Simulation summary

Crystal, Symmetry, System, Functional, ΔE_f [eV]
CsBaIrH6, F-43m, "neutral Cs vacancy, 72-atom cell, from the pure elements", PET-OMat-S+D3(BJ) (machine-learned potential), 1.37